Computed values

transition-state theory on HSE06-D3(BJ)//r²SCAN+rVV10 run on α-cristobalite SiO2(101) surface with 4.9 single silanol groups/nm², reaction O-Zr(NEtMe)(OH)2* + H2O → O-Zr(OH)3* + HNEtMe (co-reactant's ligand exchange; following O-H* + Zr(NEtMe)4 → O-Zr(NEtMe)3* + HNEtMe and then O-Zr(NEtMe)3* + H2O → O-Zr(NEtMe)2(OH)* + HNEtMe and then O-Zr(NEtMe)2(OH)* + H2O → O-Zr(NEtMe)(OH)2* + HNEtMe; the grafted Zr is bonded to one O and one OH of the surface), simulation box cross-sectional area: 1.63 nm2 (remark: r2SCAN+rVV10 missed its lab check on barriers) finished: log10 of the rate constant of crossing the barrier in s⁻¹ (from the adsorbed state, 100 °C) = 10.9, log10 of the rate constant of crossing the barrier in s⁻¹ (from the adsorbed state, 200 °C) = 11.1, log10 of the rate constant of crossing the barrier in s⁻¹ (from the adsorbed state, 300 °C) = 11.2, log10 of the rate constant of crossing the barrier in s⁻¹ (from the adsorbed state, 400 °C) = 11.3
transition-state theory on HSE06-D3(BJ)//r²SCAN+rVV10 with a CCSD(T) cluster correction run on β-Si3N4(0001) slab capped with 6.0 NH2/nm² and 6.0 NH/nm², etch step (*N)2(*NH)Si(OCH3) + HF(g) + H2O(g) → (*N)2(*NH)SiF + CH3OH(g) + H2O(g) (HF replacing OCH3, with H2O as the proton's relay), simulation box with 1.50 nm² in-plane area (remark: r2SCAN+rVV10 missed its lab check on barriers; a lower path may exist; a proton is already shared or passed in the adsorbed state) finished: log10 of the rate constant of crossing the barrier in s⁻¹ (from the adsorbed state, 25 °C) = -20.5, log10 of the rate constant of crossing the barrier in s⁻¹ (from the adsorbed state, 250 °C) = -7.1, log10 of the rate constant of crossing the barrier in s⁻¹ (from the adsorbed state, 600 °C) = 0.0